Calculated properties

crystal & space group & method & shear modulus [GPa] & Young's modulus [GPa] \\
\hline
VPt₄Ag₃ & R3̄m, rhombohedral & r²SCAN & 61 & 164 \\
Lu₂MgHfAs₄ & I4/mmm, tetragonal & r²SCAN & 60 & 146 \\
BaSrTcO5 & Pnma & r²SCAN & 45 & 116 \\
Sc12Co6Ge & Im-3 & r²SCAN & 43 & 109 \\